Simulation summary

compound; symmetry; method; elastic stiffness C11 [GPa]; elastic stiffness C12 [GPa]; elastic stiffness C13 [GPa]; elastic stiffness C33 [GPa]; elastic stiffness C44 [GPa]
Pb₃Zr₅As; P6₃/mcm; r2SCAN; 213; 74.0; 61.5; 169; 65.2